Calculated properties

We ran r2SCAN on wurtzite GaN containing 41.7 at.% scandium relative to total cations ((0001) film at +3% biaxial strain, one quasi-random Ga28Sc20N48 cell, single domain) (remark: not checked against measurements) and found that its piezoelectric coefficient e$_{33}$ is 3.19 C/m², its piezoelectric coefficient e$_{31}$ is -0.43 C/m², its piezoelectric coefficient e$_{15}$ is -0.06 C/m² and its e$_{31}$,f is -3.07 C/m².

When wurtzite Al$_{0.83}$Sc$_{0.17}$N containing 12.5 at.% gadolinium relative to total cations (stress-free, one quasi-random Al34Sc8Gd6N48 cell, single domain) is calculated with PBEsol (remark: not checked against measurements), the piezoelectric coefficient e$_{33}$ is 2.29 C/m², the piezoelectric coefficient e$_{31}$ is -0.73 C/m², the piezoelectric coefficient e$_{15}$ is -0.33 C/m² and the e$_{31}$,f is -2.04 C/m².

When polar orthorhombic (Pca21) HfO$_2$ with 6.25% Si on the cation sites, the dopants filling adjacent cation planes in turn, normal to the b axis (stress-free, Hf30Si2O64 cell, single domain, axis 1 the long one and 3 along the polarization as counted from fluorite) is calculated with r²SCAN+rVV10 (remark: not checked against measurements; linear only in small strains), the piezoelectric coefficient e$_{33}$ is -1.98 C/m², the piezoelectric coefficient e$_{31}$ is -2.34 C/m², the piezoelectric coefficient e$_{32}$ is -2.41 C/m², the piezoelectric coefficient e$_{15}$ is -0.71 C/m² and the piezoelectric coefficient e$_{24}$ is 0.38 C/m².

We ran HSE06 on wurtzite GaN containing 16.7 at.% erbium relative to total cations (stress-free, one quasi-random Ga40Er8N48 cell, single domain) (remark: not checked against measurements) and found that its piezoelectric coefficient e$_{33}$ is 1.27 C/m², its piezoelectric coefficient e$_{31}$ is -0.52 C/m², its piezoelectric coefficient e$_{15}$ is -0.30 C/m² and its e$_{31}$,f is -1.02 C/m².

When polar orthorhombic (Pca21) Hf$_{0.5}$Zr$_{0.5}$O$_2$ with Ga on 6.25% of the cation sites and compensating vacancies on 1.56% of the O sites (stress-free, one quasi-random Hf15Zr15Ga2O63 cell, single domain, axis 1 the long one and 3 along the polarization as counted from fluorite) is calculated with HSE06 (remark: not checked against measurements), the piezoelectric coefficient e$_{33}$ is -1.14 C/m², the piezoelectric coefficient e$_{31}$ is -1.91 C/m², the piezoelectric coefficient e$_{32}$ is -1.54 C/m², the piezoelectric coefficient e$_{15}$ is -0.33 C/m² and the piezoelectric coefficient e$_{24}$ is 0.78 C/m².

We ran PBEsol on cerium-doped HfO$_2$ in the polar Pca2_1 phase, Ce on 6.25% of cation sites ((001) film at +2% biaxial strain, one quasi-random Hf30Ce2O64 cell, single domain, axis 1 the long one and 3 along the polarization as counted from fluorite) (remark: not checked against measurements) and found that its piezoelectric coefficient e$_{33}$ is -2.05 C/m², its piezoelectric coefficient e$_{31}$ is -2.80 C/m², its piezoelectric coefficient e$_{32}$ is -1.77 C/m², its piezoelectric coefficient e$_{15}$ is -0.53 C/m² and its piezoelectric coefficient e$_{24}$ is 0.48 C/m².

When wurtzite Al$_{0.75}$Sc$_{0.25}$N with Mg on 4.17% of the cation sites and O on 4.17% of the anion sites (stress-free, one quasi-random Al34Sc12Mg2N46O2 cell, single domain) is calculated with LDA (remark: not checked against measurements), the piezoelectric coefficient e$_{33}$ is 2.59 C/m², the piezoelectric coefficient e$_{31}$ is -0.82 C/m², the piezoelectric coefficient e$_{15}$ is -0.31 C/m² and the e$_{31}$,f is -2.44 C/m².

When polar orthorhombic (Pca21) ZrO2 with Y on 12.5% of the cation sites and compensating vacancies on 3.12% of the O sites, with the dopants filling adjacent cation planes in turn, normal to the polar phase's a axis (stress-free, Zr28Y4O62 cell, single domain, axis 1 the long one and 3 along the polarization as counted from fluorite) is calculated with r²SCAN+rVV10 (remark: not checked against measurements; the polar phase is strongly distorted), the piezoelectric coefficient e$_{33}$ is -0.73 C/m², the piezoelectric coefficient e$_{31}$ is -0.06 C/m², the piezoelectric coefficient e$_{32}$ is -0.95 C/m², the piezoelectric coefficient e$_{15}$ is 0.16 C/m² and the piezoelectric coefficient e$_{24}$ is 1.28 C/m².

We ran r²SCAN+rVV10 on polar orthorhombic (Pca21) ZrO$_2$ with Mg on 6.25% of the cation sites and compensating vacancies on 3.12% of the O sites ((111) film at 0% biaxial strain, one quasi-random Zr30Mg2O62 cell, single domain, axis 1 the long one and 3 along the polarization as counted from fluorite) (remark: not checked against measurements) and found that its piezoelectric coefficient e$_{33}$ is -0.40 C/m², its piezoelectric coefficient e$_{31}$ is 1.13 C/m², its piezoelectric coefficient e$_{32}$ is -1.67 C/m², its piezoelectric coefficient e$_{15}$ is 0.11 C/m² and its piezoelectric coefficient e$_{24}$ is 1.01 C/m².

When polar orthorhombic (Pca21) Hf0.5Zr0.5O2 with Y on 12.5% of the cation sites and compensating vacancies on 3.12% of the O sites ((111) film at 0% biaxial strain, one quasi-random Hf14Zr14Y4O62 cell, single domain, axis 1 the long one and 3 along the polarization as counted from fluorite) is calculated with PBEsol (remark: not checked against measurements), the piezoelectric coefficient e$_{33}$ is -0.51 C/m², the piezoelectric coefficient e$_{31}$ is 0.20 C/m², the piezoelectric coefficient e$_{32}$ is -0.93 C/m², the piezoelectric coefficient e$_{15}$ is 0.25 C/m² and the piezoelectric coefficient e$_{24}$ is 0.79 C/m².

When wurtzite GaN with Zn on 8.33% of the cation sites and Si on 8.33% of the cation sites ((0001) film at +2% biaxial strain, one quasi-random Ga40Zn4Si4N48 cell, single domain) is calculated with r2SCAN (remark: not checked against measurements), the piezoelectric coefficient e$_{33}$ is 0.93 C/m², the piezoelectric coefficient e$_{31}$ is -0.20 C/m², the piezoelectric coefficient e$_{15}$ is -0.16 C/m² and the e$_{31}$,f is -0.43 C/m².

When polar orthorhombic (Pca21) ZrO2 with Ga on 12.5% of the cation sites and compensating vacancies on 3.12% of the O sites ((111) film at +2% biaxial strain, one quasi-random Zr28Ga4O62 cell, single domain, axis 1 the long one and 3 along the polarization as counted from fluorite) is calculated with r²SCAN+rVV10 (remark: not checked against measurements; the polar phase is strongly distorted), the piezoelectric coefficient e$_{33}$ is -0.89 C/m², the piezoelectric coefficient e$_{31}$ is -0.95 C/m², the piezoelectric coefficient e$_{32}$ is -0.97 C/m², the piezoelectric coefficient e$_{15}$ is -0.11 C/m² and the piezoelectric coefficient e$_{24}$ is 0.87 C/m².